Simulation summary

WC gives Pt$_{7}$Ag (Fm-3m) an electronic DOS in a window of about ±0.2 eV centered on the Fermi energy of 1.347 states/eV per atom.